In3AsTeSe2 (No. 8) by r2SCAN+rVV10 → splitting of the top two valence bands 0.38 eV
TlAl(SO4)2 (No. 164) by r2SCAN meta-GGA → splitting of the top two valence bands 0.00 eV
Cs2CeI4Cl2 (No. 12) by r2SCAN+rVV10 → splitting of the top two valence bands 0.07 eV
La3AsS5Br2 (Cc) by r2SCAN+rVV10 → splitting of the top two valence bands 0.16 eV
KPbPaS4 (No. 74) by r2SCAN+rVV10 → splitting of the top two valence bands 0.02 eV
Rb2AuAsS4 (No. 11) by r2SCAN+rVV10 → splitting of the top two valence bands 0.40 eV
Cs2Li2HfTe4 (No. 21) by r2SCAN+rVV10 → splitting of the top two valence bands 0.69 eV
AgTaO3 (Pnma) by r2SCAN meta-GGA → splitting of the top two valence bands 0.00 eV
RbNaTlF3 (No. 11) by r2SCAN meta-GGA → splitting of the top two valence bands 0.00 eV
C11H14N2O (No. 15) by r2SCAN+rVV10 → splitting of the top two valence bands 0.00 eV
K2Mg2BiSb (No. 99) by r2SCAN+rVV10 → splitting of the top two valence bands 0.00 eV
AgGa(SO4)2 (No. 12) by r2SCAN meta-GGA → splitting of the top two valence bands 0.17 eV
Nb3SeBr6Cl (No. 156) by r2SCAN+rVV10 → splitting of the top two valence bands 0.00 eV
FrLi(NH2)2 (No. 180) by r2SCAN meta-GGA → splitting of the top two valence bands 0.13 eV
NaErMgCl6 (P-31c) by r2SCAN+rVV10 → splitting of the top two valence bands 0.01 eV
Cu2Se (No. 96) by r2SCAN meta-GGA → splitting of the top two valence bands 0.19 eV